Computed values

formula; symmetry; system; theory; computed E_g^dir [eV]
trigonal ordered ZnS0.25Se0.75; P3m1; under 1.5 GPa; DD-RSH-CAM; 3.154